DFT results

bare Ru(0001), reaction C2H5S* + H2 → C2H6S + H* at a full inhibitor layer of diethyl sulfide (bound by Et2S → C2H5S* + C2H5*; 2.5 per nm²), 1.57 nm² cell, gas at 10 Pa / transition-state theory on optB88-vdW//r2SCAN+rVV10 (remark: r2SCAN+rVV10 missed its lab check on layers' densities and losses; a bond of the adsorbed molecule is much longer than in the gas; the loss may only thin the layer; the reference surface relaxed to a lower form) / log10 of the site-normalized net reaction rate in s⁻¹ at 150 °C, with competing channels neglected -11.3 / log10 of the site-normalized net reaction rate in s⁻¹ at 250 °C, with competing channels neglected -7.7 / log10 of the site-normalized net reaction rate in s⁻¹ at 350 °C, with competing channels neglected -5.3 / log10 of the site-normalized net reaction rate in s⁻¹ at 450 °C, with competing channels neglected -3.7
β-Si3N4(0001) surface terminated with 6.0 Si-H and 6.0 NH groups per nm², reaction N-H* + HfCp(NMe2)3 → N-Hf(C5H5)(NMe2)2* + HNMe2 (HfCp(NMe2)3 = (cyclopentadienyl)tris(dimethylamido)hafnium), A = 1.50 nm², P = 10 Pa / transition-state theory on optB88-vdW//r2SCAN+rVV10 (remark: r2SCAN+rVV10 missed its lab check on sticking probabilities) / Arrhenius E_a of the reaction from the adsorbed state at 250 °C 1.64 eV / log10 of the first-order rate constant for reaction of the adsorbed species, in s⁻¹, at 250 °C -6.5 / log10 of the rate constant of the reverse reaction in s⁻¹ at 250 °C 9.2 / log10 of the reaction probability per surface collision at 250 °C -17.2
bare cubic-phase TaN(100) with a distortion, reaction butanal → C4H7O* + H* (by C-H scission, with the H going to the surface's N), lateral cell area: 1.54 nm² / rev-vdW-DF2//r2SCAN+rVV10 (remark: r2SCAN+rVV10 missed its lab check on barriers; a bond of the adsorbed molecule is much longer than in the gas; its electronic state is in doubt; the ideal slab's distortion is peculiar to this cell) / energy barrier with respect to the adsorbed state 1.17 eV
clean copper (111) surface, (cyclopentadienyl)tris(dimethylamido)hafnium adsorbed on a full inhibitor layer of octylphosphonic acid (bound by OctPO3H2 → PC8H18O3* + ½ H2; 5.4 per nm²), A = 1.48 nm², P = 10 Pa / transition-state theory on optB88-vdW//r2SCAN+rVV10 (remark: not checked against measurements; with estimated vibrations) / log10(equilibrium coverage) of the molecularly adsorbed species at 250 °C, as a fraction of sites and with reactions neglected -8.6
OH-terminated amorphous Ta2O5 (4.7 OH nm⁻²), bis(cyclopentadienyl)dihydridomolybdenum adsorbed, lateral cell area: 1.27 nm² / transition-state theory on ωB97M-V//r2SCAN+rVV10 (remark: not checked against measurements; one patch of a glass that a learned potential made; the slab has a lower form) / activation energy for molecular desorption from the Arrhenius equation at 250 °C 1.38 eV / 150 °C rate constant for desorption as the intact molecule, as log10(k/s⁻¹) 1.3 / 250 °C rate constant for desorption as the intact molecule, as log10(k/s⁻¹) 4.5 / 350 °C rate constant for desorption as the intact molecule, as log10(k/s⁻¹) 6.6 / 450 °C rate constant for desorption as the intact molecule, as log10(k/s⁻¹) 8.1
OH-terminated amorphous SiO2 (4.1 OH nm⁻²), reaction C4H11O2Si* + H2 → C4H12O2Si + H* at a full inhibitor layer of butyltrihydroxysilane (bound by Si(nBu)(OH)3 + H* → SiC4H11O2* + H2O; 2.8 per nm²), lateral cell area: 1.45 nm² / r2SCAN+rVV10 (remark: this method missed its lab check on layers' densities and losses; one patch of a glass that a learned potential made; the slab has a lower form) / energy barrier with respect to the adsorbed state 2.62 eV / transition-state energy relative to the separated reactants 2.55 eV / reaction energy to the adsorbed products, relative to the separated reactants 0.89 eV / ΔE_rxn (separated reactants → separated products) 2.25 eV / product desorption energy 1.36 eV
OH-terminated amorphous HfO2 (6.7 OH nm⁻²), reaction O-[C3H9Si]* + GaMe3 → O-GaMe2* + [C3H9Si]Me (GaMe3 = trimethylgallium) at a full inhibitor layer of (dimethylamino)trimethylsilane (bound by SiMe3(NMe2) + H* → SiC3H9* + C2H7N; 2.5 per nm²), lateral cell area: 1.19 nm² / r2SCAN+rVV10 (remark: one patch of a glass that a learned potential made) / reacting Si–C bond distance at the saddle point 2.25 angstrom / reacting Ga–O bond distance at the saddle point 1.98 angstrom / reacting Si–O bond distance at the saddle point 1.93 angstrom / reacting Ga–C bond distance at the saddle point 2.13 angstrom
amorphous Al2O3 with 7.2 F per nm², reaction Ru(EtCp)2 → Ru(EtCp)* + EtCp* (Ru(EtCp)2 = bis(ethylcyclopentadienyl)ruthenium), 1.11 nm² cell, gas at 10 Pa / transition-state theory on ωB97M-V//r2SCAN+rVV10 (remark: r2SCAN+rVV10 missed its lab check on sticking probabilities; an unconfirmed saddle; crowded by its periodic images; one patch of a glass that a learned potential made; the product can fall back, so it assumes a further step that takes 1 s; the saddle may be that of another motion; the slab has a lower form; with estimated vibrations) / log10 of the site-normalized net reaction rate in s⁻¹ at 150 °C, with competing channels neglected -36.7 / log10 of the site-normalized net reaction rate in s⁻¹ at 250 °C, with competing channels neglected -31.6 / log10 of the site-normalized net reaction rate in s⁻¹ at 350 °C, with competing channels neglected -28.8 / log10 of the site-normalized net reaction rate in s⁻¹ at 450 °C, with competing channels neglected -26.7
clean molybdenum (110) surface, reaction [C12H28NSi]* + Mo(CO)6 → [C12H28NSi]Mo(CO)5* + CO at a full inhibitor layer of (dimethylamino)dimethyl(octyl)silane (bound by SiMe2(nOct)(NMe2) → SiC12H28N* + ½ H2; 2.6 per nm²), lateral cell area: 1.54 nm² / rev-vdW-DF2//r2SCAN+rVV10 (remark: not checked against measurements; from a constrained structure, not a true saddle; its electronic state is in doubt) / transition-state energy relative to the separated reactants 1.25 eV / energy barrier with respect to the adsorbed state 1.73 eV
bare W(110), reaction Hf(OiPr)4 → Hf(OiPr)3* + OiPr* (Hf(OiPr)4 = tetraisopropoxohafnium) at a full inhibitor layer of aniline (bound by aniline → C6H6N* + ½ H2; 2.7 per nm²), 1.48 nm² cell / optB88-vdW//r2SCAN+rVV10 (remark: not checked against measurements) / transition-state energy relative to the separated reactants 0.07 eV / energy barrier with respect to the adsorbed state 1.69 eV / shift of the transition-state energy by the inhibitor, inhibited less uninhibited surface, each at its best site 3.12 eV / reaction energy to the adsorbed products, relative to the separated reactants -0.70 eV
bare TiN(100), reaction MoO2Cl2 → MoO2Cl* + Cl* at a full inhibitor layer of isopropanol (bound by iPrOH → C3H7O* + ½ H2; 5.0 per nm²), 1.78 nm² cell / r2SCAN+rVV10 (remark: not checked against measurements) / reaction energy to the adsorbed products, relative to the separated reactants -1.03 eV
pristine TiC(100), tricarbonyl(trimethylenemethane)ruthenium adsorbed, A = 1.21 nm², P = 10 Pa / transition-state theory on optB88-vdW//r2SCAN+rVV10 (remark: not checked against measurements; a lower, reacted state exists) / log10(equilibrium coverage) of the molecularly adsorbed species at 250 °C, as a fraction of sites and with reactions neglected -2.6
bare C54-TiSi2(001) versus amorphous SiO2 with 4.1 OH per nm², initial uptake of (cyclopentadienyl)trimethoxohafnium with no inhibitor, precursor at 10 Pa / transition-state theory on rev-vdW-DF2//r2SCAN+rVV10 (no better than guessing on published processes) (remark: this method missed its lab check on sticking probabilities; first steps on ideal surfaces, not a film's selectivity; one patch of a glass that a learned potential made; the slab has a lower form; this approach missed its lab check on selectivity; uptake on TiSi2(001) may be too high) / lg of the uptake rate on TiSi2(001) relative to that on SiO2, at 150 °C 0.0 / lg of the uptake rate on TiSi2(001) relative to that on SiO2, at 250 °C 0.3 / lg of the uptake rate on TiSi2(001) relative to that on SiO2, at 350 °C 1.6
Cu2O(100) with 5.6 bridging OH per nm² (a model of copper's native oxide), carrying the product of Mo(cht)(CO)3 → Mo(cht)(CO)2* + CO, reaction Mo(cht)(CO)2* + H2 → Mo(cht)(CO)2(H2) (which leaves the surface), A = 1.43 nm², P = 10 Pa / transition-state theory on r2SCAN+rVV10 (remark: not checked against measurements; the reference surface relaxed to a lower form) / log10 of the site-normalized net reaction rate in s⁻¹ at 150 °C, with competing channels neglected -6.1 / log10 of the site-normalized net reaction rate in s⁻¹ at 250 °C, with competing channels neglected -4.2 / log10 of the site-normalized net reaction rate in s⁻¹ at 350 °C, with competing channels neglected -2.8 / log10 of the site-normalized net reaction rate in s⁻¹ at 450 °C, with competing channels neglected -1.9
hydroxylated monoclinic ZrO2(-111), with 4.5 bridging OH per nm², carrying the product of O-H* + MoO2Br2 → O-MoO2Br* + HBr, reaction MoO2Br* + H2 → MoHOBr(OH)*, 1.33 nm² cell, gas at 10 Pa / transition-state theory on HSE06-D3(BJ)//r2SCAN+rVV10 (remark: not checked against measurements; with estimated vibrations) / log10 of the first-order rate constant for reaction of the adsorbed species, in s⁻¹, at 250 °C -4.5
Si(110) surface with each topmost Si atom capped by one hydrogen atom, Si3H8 adsorbed, lateral cell area: 1.25 nm² / optB88-vdW//r2SCAN+rVV10 (remark: not checked against measurements) / non-dissociative adsorption energy (negative if bound) -0.49 eV
amorphous WO3 with 4.1 OH per nm² (a model of tungsten's native oxide), carrying the product of O-H* + Ru(dmbd)(CO)3 → O-Ru(CO)3(dmbd·H)*, reaction Ru(CO)3(dmbd·H)* + H2 → RuH(CO)3(dmbd·H)* + H* (with that H on an atom that held the fragment), A = 1.46 nm², P = 10 Pa / transition-state theory on HSE06-D3(BJ)//r2SCAN+rVV10 (remark: not checked against measurements; an unconfirmed saddle; one patch of a glass that a learned potential made; with estimated vibrations) / log10 of the first-order rate constant for reaction of the adsorbed species, in s⁻¹, at 250 °C 0.7
amorphous MoO3 with 4.1 OH/nm² (model of the native oxide on Mo), reaction Mo(MeCp)(CO)2(NO) → Mo(CO)2(NO)* + MeCp* (Mo(MeCp)(CO)2(NO) = dicarbonyl(methylcyclopentadienyl)(nitrosyl)molybdenum), A = 1.46 nm², P = 10 Pa / transition-state theory on HSE06-D3(BJ)//r2SCAN+rVV10 (remark: r2SCAN+rVV10 missed its lab check on sticking probabilities; a lower path may exist; a structure isn't fully relaxed; one patch of a glass that a learned potential made; other bonds change too; the saddle may be that of another motion; with estimated vibrations) / log10 of the site-normalized net reaction rate in s⁻¹ at 150 °C, with competing channels neglected -19.0 / log10 of the site-normalized net reaction rate in s⁻¹ at 250 °C, with competing channels neglected -15.8 / log10 of the site-normalized net reaction rate in s⁻¹ at 350 °C, with competing channels neglected -13.7 / log10 of the site-normalized net reaction rate in s⁻¹ at 450 °C, with competing channels neglected -12.8
clean cobalt (0001) surface, reaction [C4H9S]* + MoCl5 → Cl* + [C4H9S]MoCl4 at a full inhibitor layer of butanethiol (bound by BuSH → C4H9S* + ½ H2; 6.1 per nm²), A = 1.47 nm², P = 10 Pa / transition-state theory on r2SCAN+rVV10 (remark: not checked against measurements; a higher saddle may lie on the way; an inhibitor lifts off the surface, over an unknown barrier; from a constrained structure, not a true saddle; includes a rearrangement of the surface; the adsorbed precursor is ionized, so this holds only at about one per cell; the separated products may be too high; the top may be a constrained point on the way into the layer; with estimated vibrations) / log10 of the site-normalized net reaction rate in s⁻¹ at 250 °C, with competing channels neglected -10.8 / log10 of the site-normalized net reaction rate in s⁻¹ at 400 °C, with competing channels neglected -8.6 / log10 of the site-normalized net reaction rate in s⁻¹ at 550 °C, with competing channels neglected -7.2
wurtzite CoO(0001) with 5.7 bridging OH per nm² (a model of native cobalt oxide), reaction Ru(tmm)(CO)3 → C7H5O3Ru* + H* (by C-H scission, and then H2O leaves to the gas; Ru(tmm)(CO)3 = tricarbonyl(trimethylenemethane)ruthenium) at a full inhibitor layer of ethanol (bound by EtOH + OH* → C2H5O* + H2O; 5.7 per nm²), less one molecule per cell,, A = 1.40 nm², P = 10 Pa / transition-state theory on HSE06-D3(BJ)//r2SCAN+rVV10 (remark: not checked against measurements; from a constrained structure, not a true saddle; other bonds change too; the inhibitors move aside, over an unknown barrier; with estimated vibrations) / log10 of the rate constant of the reverse reaction in s⁻¹ at 250 °C 1.1
Si0.5Ge0.5(100)(2×1) at 1 ML Cl coverage (one Cl on each dimer atom), reaction Cl* + SiH3Cl → H* + SiH2Cl2, lateral cell area: 1.22 nm² / ωB97M-V//r2SCAN+rVV10 (remark: r2SCAN+rVV10 missed its lab check on barriers; one random arrangement of the alloy) / energy barrier with respect to the adsorbed state 1.55 eV / transition-state energy relative to the separated reactants 1.32 eV